DFT results

HSE06 run on DB_In (back bonds to 2 P + 1 O) near the HfO₂/InP interface on the In-terminated (001) face of InP, 0.9 Å into the InP from interface 2, the lower cation-terminated (001) face of InP against HfO2, total charge +1, reaction: In-H + H in a bond of the channel → bare In + H2 (remark: one path at one site in one model; the bonds that change differ from those named; the reactants have a lower arrangement; not checked against measurements) finished: energy of the initial structure minus the summed energies of a lone neutral dangling bond, a gas-phase H₂ molecule and a hole at the InP VB maximum = -0.66 eV